Calculated properties

At the r2SCAN+rVV10 level, a surface Ge atom (bonded to 3 Ge, and to N of the adsorbate; 0.6 Å below the adsorbate-free surface's top heavy atom) beside the adsorbed product of the step SiH(NMe2)3 → SiH(NMe2)2* + NMe2* on Ge(100)-p(2×2) (clean, buckled dimers) (adsorption density 0.78 nm⁻²) (remark: the product may have lower forms) shows a lower end of the Ge–Ge bond-length range of 2.47 angstrom, a largest bond length d(Ge–Ge) of 2.50 angstrom and a Ge–N bond length to the adsorbate of 2.12 angstrom.